crystal & space group & system & theory & remark & result \\
\hline
MgSnO$_{2}$ & No. 115 & using the MgZnO$_{2}$ cell parameters & SCAN & - & average DOS within approximately ±0.2 eV of the Fermi level 0.127 states/eV per atom \\
Ta$_{2}$NbN$_{3}$ & No. 174 & - & DFT-PBE & doubtful & average DOS within approximately ±0.2 eV of the Fermi level 0.104 states/eV per atom \\
YGa2 & P6/mmm & - & AM05 & - & average DOS within approximately ±0.2 eV of the Fermi level 0.420 states/eV per atom; ⟨v$_{F}$⟩ 6.350 10⁵ m/s \\
CrB-type calcium monosilicide & - & -0.8% (001) biaxial strain & optB86b-vdW & - & average DOS within approximately ±0.2 eV of the Fermi level 0.439 states/eV per atom; ⟨v$_{F}$⟩ 3.681 10⁵ m/s; E$_{strained}$ − E$_{unstrained}$ 1.164 meV/atom; half-trace of the in-plane stress tensor (compression negative) -0.983 GPa \\